Simulation summary

the reaction Ti(CH3CH(CH3)O)3(NH)* + H* → Ti(CH3CH(CH3)O)2(NH)* + CH3CH(CH3)OH* on N/Ti-terminated TiN(100) by harmonic transition-state theory on optB88-vdW//rev-vdW-DF2 (remark: the same calculation in rev-vdW-DF2 missed its lab check on barriers; the saddle is only one stage's, and another may be higher; DFT didn't follow the whole path) => log10 of the forward rate constant in s⁻¹ at 200 °C, per site at unit coverages -3.5, log10 of the forward rate constant in s⁻¹ at 300 °C, per site at unit coverages -0.6, log10 of the forward rate constant in s⁻¹ at 400 °C, per site at unit coverages 1.5, log10 k<sub>b</sub> (s⁻¹ per site, unit coverages) at 300 °C 10.9
a-InGaO (In:Ga = 1:2), O atom (bonded to 2 In and 2 Ga at 1.86 to 2.20 Å), no defects, quench #1 by HSE06 on r2SCAN geometries (remark: such values missed their lab check; a learned potential made the glass) => nuclear quadrupole coupling constant C_Q of ¹⁷O -2.75 MHz
wurtzite GaN (space group P6<sub>3</sub>mc), Zn<sub>i</sub> center, direction-averaged, q = +2, n<sub>def</sub> = 1e20 cm⁻³, carrier-phonon scattering not included by HSE06 (partly with r2SCAN force constants) + T-matrix and Boltzmann transport (remark: the same calculation in r2SCAN missed its lab check on dopants that give free carriers; the defect's scattering is probably a little low) => LTC at 300 K with the defect modelled as massless and altering only the interatomic force constants 112 W m-1 K-1
near-interfacial V_O in an amorphous HfO<sub>2</sub>/InGaZn<sub>4</sub>O<sub>7</sub> bilayer, both layers amorphous, 2.7 Å deep in the a-InGaZn<sub>4</sub>O<sub>7</sub> layer measured from interface 1, bonded to 1 Ga and 3 Zn by DFT-r2SCAN (remark: one site in one model; includes a wider rearrangement of the stack; not converged with the cell's size; a lower structure may be missing; the same calculation in HSE06 missed its lab check) => effective electron correlation energy, U_eff, of the defect in charge state +1 -1.31 eV
AlMe3 adsorbed on bare tetragonal SrTiO3(001), SrO-ended, coverage 0.83 per nm², intact by r2SCAN+rVV10 (remark: the real surface's reconstruction is left out) => shortest adsorbate–surface C–Sr distance 2.87 Å, shortest adsorbate–surface Al–O distance 1.77 Å, largest change in d(Al–C) from the free to the adsorbed molecule 0.069 Å, largest change in d(C–H) from the free to the adsorbed molecule 0.011 Å
the reaction WHCl4* + H* → WCl4* + H2* on W(110) by rev-vdW-DF2 (remark: this method puts whole depositions too far uphill) => reaction energy for separately adsorbed reactants and products 0.71 eV
F on O's site in amorphous InGaZnO4, mean over 5 sites with 1 Ga + 1 Zn around the defect's anion, Fermi level at the conduction band minimum, against ½F2 and ½O2 by DFT-HSE06 (remark: a learned potential made the glass; not checked against measurements; some sites trap no further electrons) => formation energy of the defect in the +1 charge state -0.83 eV
3C-SiC crystal (F-43m) with 3.0×10²¹ phosphorus atoms per cubic centimeter incorporated on 6.25% of its carbon sites, neutral dopants on a regular lattice, r2SCAN cell of the dopant-free crystal, SOC off by LAK on r2SCAN geometries (remark: not checked against measurements) => v<sub>doped</sub>/v<sub>undoped</sub> (band velocity at the Fermi surface, supercell folding corrected) 1.02, unfolded spectral weight at the Fermi level 86 %, P contribution to the band at the Fermi level 5.5 %, wavefunction weight of the undoped band on the replaced atom at k<sub>F</sub> 1.4 %
the gas-phase ion-pair formation e⁻ + Mo(NtBu)Br → Mo(NtBu)⁺ + Br⁻ + e⁻ by B2GP-PLYP-D3(BJ)//ωB97X-D3(BJ) (remark: not checked against measurements; spin-contaminated) => thermochemical threshold at 0 K 7.25 eV
amorphous In-Ga-Zn oxide (In:Ga:Zn = 3:1:1), In atom (neighbours O at 2.07, 2.16, 2.17 and 2.19 Å; H at 1.85 Å; nearest metal In at 3.13 Å; 1.85 Å from the defect) at an O vacancy holding two H (charge 0; as two H on metals; the missing O was bonded to 3 In; nearest metals In at 2.0 Å, In at 2.2 Å, In at 2.5 Å, Zn at 2.6 Å and In at 3.6 Å) by HSE06 ΔSCF on r2SCAN geometries (remark: not checked against measurements; a learned potential made the glass) => XPS chemical shift ΔE<sub>b</sub> of the In 3d level relative to its mean in the defect-free film 0.49 eV
amorphous In-Ga oxide (In:Ga = 1:5), Ga atom (neighbours O at 1.88, 1.88, 1.93 and 1.97 Å; H at 1.69 Å; nearest metal Ga at 2.79 Å; 1.69 Å from the defect) at interstitial H (charge -1; as H on metal; nearest metals Ga at 1.7 Å, Ga at 1.8 Å, Ga at 2.3 Å, Ga at 2.8 Å and In at 3.3 Å) by HSE06 ΔSCF on r2SCAN geometries (remark: not checked against measurements; a learned potential made the glass; usually not the lowest form at this charge; without the cell's charged background, about 0.2 eV higher per unit of positive charge) => XPS chemical shift ΔE<sub>b</sub> of the Ga 2p level relative to its mean in the defect-free film -0.43 eV
α-quartz SiO2 (space group P3221), C on Si's site next to a vacancy of O, charge +1, spin 1/2, about C1 symmetry, nucleus: O with 1 C at 1.28 Å and 1 Si at 1.71 Å, 4.05 Å from the atom with the most spin by r2SCAN on HSE06 geometries (remark: this charge is never the stable one; in a test radical the isotropic part was over 25% off the all-electron value) => isotropic part of the ¹⁷O hyperfine tensor -4.57 MHz, anisotropic ¹⁷O hyperfine coupling constant b (A∥ = a + 2b) -0.60 MHz
H⁺ attached to O at the 180° (100) DW in polar o-phase HfO<sub>2</sub> (Pca2_1), tetragonal order parameter of equal sign on both sides, polar layers in registry, charge q = +1, defect at (0.25, 0.25, 0.25) referred to the nonpolar parent cell, O site (CN 4), 51 Å² of wall per defect, wall moves by O shifting within its tetrahedral cation cage by r2SCAN on r2SCAN+rVV10 geometries (remark: not checked against measurements; depends on the cell's width) => energy barrier for moving the defect-free domain wall over the same wall area 0.321 eV
MoCl<sub>4</sub> adsorbed on CH<sub>3</sub>-precovered Mo(110) with 7.1 CH<sub>3</sub> per nm², supercell area of 1.12 nm² by RPBE//rev-vdW-DF2 (remark: the same calculation in rev-vdW-DF2 missed its lab check on clean surfaces) => surface binding energy of the adsorbate, E<sub>b</sub> (negative if bound) 0.62 eV
Si(100)-(2×1) with the dangling bond of each dimer atom saturated by H, band of the bend of SiH bonded to three Si (2 modes per cell) at the reacting site before the step Si-H* + AlMe3 → Si-AlMe2* + CH4, 1.2 nm² surface cell by DFT-PBEsol (remark: not checked against measurements; rough, from few k-points) => in-plane infrared intensity I<sub>x</sub> + I<sub>y</sub> per cell 580 km/mol
non-crystalline In–Ga–Zn oxide with [In]:[Ga]:[Zn] = 2:1:1, O atom (bonded to 1 In and 4 Zn at 2.00 to 2.42 Å), no defects, quench #4 by r2SCAN with semicore states (remark: such values missed their lab check; a learned potential made the glass) => nuclear quadrupole coupling constant C_Q of ¹⁷O 1.73 MHz
bond-cleaving attack of HF, accompanied by HCl, on the Si–N bond of the Si3N4 cluster model Si(NH<sub>2</sub>)<sub>2</sub>F-NHSiH<sub>3</sub> in water, 3 additional explicit water molecules, 1 M preassociated etchant, associative pathway by ωB97M-V/SMD//B3LYP-D4 (remark: this method missed its lab check) => electronic energy ΔE of the prereaction complex referenced to the free reactants -83.9 kJ/mol, electronic energy change from the isolated reactants to the first TS (silicon–fluorine bond formation and hydrogen transfer) -82.2 kJ/mol, first-intermediate (adduct) electronic energy relative to the free reactants -145.4 kJ/mol, relative electronic energy of TS2 (H transfer, separated reactants as zero) -122.8 kJ/mol, ΔE<sub>elec</sub> of INT2 (adduct) vs. separated reactants -153.1 kJ/mol, electronic energy of the third transition state (formation of the Si–O bond) with respect to the isolated reactants -139.8 kJ/mol
an adatom of Sb on free-standing monolayer 1T-PtS2 by DFT-HSE06 (remark: the defect holds the carrier little better than the perfect sheet does; such values missed their lab check) => (+/2+) thermodynamic transition level above the valence band edge -0.22 eV, (+/2+) thermodynamic transition level below the conduction band edge 2.91 eV, defect level ε(+2/+1) with respect to the vacuum level -7.24 eV
aqueous cleavage of the Sn-O bond of Sn(OH)3-OSn(OH)2CH3 (a cluster model of a tin-oxo resist) by H2O2 (keeping its O-O bond), with 3 extra explicit water molecules and 1 M etchant, route where the new group first attaches to the metal by r2SCAN-D4/SMD//B3LYP-D4 (remark: this method missed its lab check; rough, as its top isn't a saddle; the metal has fewer neighbors than in many solids, so may react far more easily than its film; the metal may hold too few waters; ωB97M-V's barriers on metals are below measured ones; forms with a further bridge, which can be much lower, were left out) => ΔG‡(25 °C, largest rise from reactants or any earlier minimum) 41.7 kJ/mol, log10 of the pseudo-first-order Eyring rate constant per bond in s⁻¹ at 25 °C and 1 mol/L etchant 5.5
Pt (space group Fm-3m), free-standing (110) slab, 1.8 nm thick,, thickness of 13 atomic planes by r2SCAN on rescaled PBEsol geometries (remark: not checked against measurements) => excess energy with respect to bulk at 0 K 0.219 eV/atom, energy relative to bulk, normalised to the nominal surface area (T = 0 K) 2.07 J/m^2
breaking of the Ge-Sn bond in a cluster model of GeSn, Ge(OH)<sub>3</sub>-SnH<sub>3</sub>, on reaction with F⁻ in the aqueous phase, 3 additional explicit water molecules, 1 M etchant, associative mechanism by r2SCAN-D4/SMD//B3LYP-D4 (remark: this method missed its lab check) => ΔG‡(25 °C, largest rise from reactants or any earlier minimum) 86.6 kJ/mol, log10 of the pseudo-first-order Eyring rate constant per bond in s⁻¹ at 25 °C and 1 mol/L etchant -2.4
layered hexagonal (held flat) Al0.67Sc0.33N with Y on 8.33% of the cation sites, clamped to the wurtzite phase's (0001) plane at +3% biaxial strain, one quasi-random Al28Sc16Y4N48 cell by DFT-r2SCAN (remark: not checked against measurements) => film energy relative to the wurtzite-type film 86.2 meV per formula unit
gas-phase protolysis ScCp3 + HI → ScCp2I + CpH by ωB97X-D3(BJ) => molar activation entropy from infinitely separated reactants along the singlet reaction path at 1 bar and 298 K -140.6 J/(mol K), ZPE contribution to ΔH‡ relative to the separated reactants on the singlet surface -0.5 kJ/mol
(11-20) facet of α-AlF<sub>3</sub>, reaction AlH3* → Al vacancy + AlH3(g) at a top Al atom (originally bonded to 5 F), 1.39 nm² supercell by ωB97M-V//r2SCAN+rVV10 (remark: not checked against measurements; a state may be metastable) => desorption energy (E<sub>des</sub>) of the etch product 2.91 eV
the gas-phase dissociative electron attachment e⁻ + GeCl2Br2 → GeClBr2⁻ + Cl by ωB97M-V//ωB97X-D3(BJ) (remark: not checked against measurements) => thermochemical threshold at 0 K -0.19 eV
a-InZnO (In:Zn = 1:5), In atom (bonded to 5 O; 3.57 Å from the defect) at an O vacancy holding one H (charge -1; as H on metal; the missing O was bonded to 3 In; nearest metals In at 2.1 Å, In at 2.1 Å, In at 2.3 Å, In at 3.5 Å and Zn at 3.5 Å) by HSE06 on r2SCAN geometries (remark: such values missed their lab check, which had only other elements; a learned potential made the glass; it may ionize in a larger cell; metals trap two of the electrons, and in HSE06 such forms are almost never as stable as charge +1) => ¹¹⁵In quadrupolar coupling constant C_Q -179 MHz
Sn-doped rutile TiO<sub>2</sub> (1 Sn replacing Ti in 8 formula units), (110) thin film strained to match RuO<sub>2</sub> in plane, space group C2/m, a ≤ b in the ideal rutile setting by r2SCAN+rVV10 (remark: this method missed its lab check; functionals disagree on whether it's polar; r2SCAN+rVV10 missed a lab check of how strain shifts anatase's soft mode; undoped rutile TiO2 comes out much too soft) => frequency of the a-polarised soft phonon 23 cm^-1, soft phonon frequency for polarization along b 23 cm^-1, soft TO mode frequency for E ∥ c 23 cm^-1, soft-mode dielectric strength normalised to the sum over all polar phonons (E ∥ a) 0.57, relative weight of the soft mode in the phonon part of the permittivity (E ∥ b) 0.57, fractional soft-mode contribution to ε<sub>ion</sub> along c 0.62
an isolated pair of neutral Zr and Rh atoms, lowest electronic state found, the interaction energy over the bare nuclei's repulsion by scalar-relativistic r2SCAN (remark: not checked against measurements; r2SCAN's free Zr atom has a configuration that isn't the lowest in CCSD(T)) => interatomic screening function at 1.6 Å separation 0.000169, interatomic screening function at 1.8 Å separation -0.000221, interatomic screening function at 2 Å separation -0.000372
surface-hydroxylated m-HfO<sub>2</sub>(-111) (2.3 OH_t and 2.3 OH_br per nm²), surface O atom (bonded to 3 Hf, and to Hf of the adsorbate; 1.5 Å below the adsorbate-free surface's top heavy atom) beside the adsorbed product of the step O-H* + HfCl4 → O-HfCl3* + HCl, adsorbate coverage of 0.76 per nm² by r2SCAN+rVV10 (remark: the product may have lower forms) => shortest O–Hf bond length 2.14 Å, max. O-Hf bond distance 2.25 Å, O–Hf(ads) bond length 2.22 Å
NO adsorbed on Si-terminated hexagonal MoSi2(10-11) by rev-vdW-DF2 (remark: this method missed its lab check on binding energies; some starts fell apart, so it may be short-lived) => ΔG of adsorption at 200 °C and a pressure of 10 Pa, harmonic adsorbate model -1.21 eV, ΔG of adsorption at 300 °C and a pressure of 10 Pa, harmonic adsorbate model -0.94 eV, ΔG of adsorption at 400 °C and a pressure of 10 Pa, harmonic adsorbate model -0.68 eV
a-GaZnO (Ga:Zn = 1:2), O atom (neighbours Ga at 1.82 Å (which has 4 O), Zn at 2.00 Å (4 O), Zn at 2.09 Å (5 O), Ga at 2.14 Å (5 O); 3.15 Å from the defect) at an O vacancy holding two H (charge 0; as two H on metals; the missing O was bonded to 2 Ga and 1 Zn; nearest metals Ga at 1.8 Å, Zn at 2.0 Å, Zn at 2.5 Å, Zn at 2.6 Å and Zn at 3.5 Å) by r2SCAN ΔSCF (remark: not checked against measurements; a learned potential made the glass; includes a lasting rearrangement of the glass) => XPS chemical shift ΔE<sub>b</sub> of the O 1s level relative to its mean in the defect-free film 0.08 eV
Al (space group Fm-3m), cadmium replacing aluminum at the intrinsic stacking fault on the (111) plane by r2SCAN (VASP) (remark: not checked against measurements) => ΔE<sub>seg</sub> (site adjacent to the fault plane, nearest position, negative = segregation favored) -0.018 eV